DFT results

When P4132 Ta3Al2C (100) grown on Fm-3m KI (100) is calculated with r²SCAN+rVV10 (remark: this method failed a lab check: work of separation), the work of separation W_sep is 0.810 J/m^2.